Computed values

K2CuScCl6 in R3 | rev-vdW-DF2 | net spin moment: 0.00 Bohr magnetons per atom